Compound	Case	Functional	Remark	Segregation energy from a substitutional site in bulk Cu (negative if bound) [eV]
Al solute at the Σ3 (111)[1-10] STGB in fcc Cu	Cu substitutional site, 2.1 Å off the boundary plane, 1 solute/0.66 nm²	r2SCAN meta-GGA	this method missed its lab check	0.02